Calculated properties

At the DFT (PBE) level, Ba<sub>2</sub>TiSnO<sub>6</sub> (P4/mmm) ((001) biaxial strain, ε = +0.75%) shows a calculated lowest direct bandgap of 2.483 eV.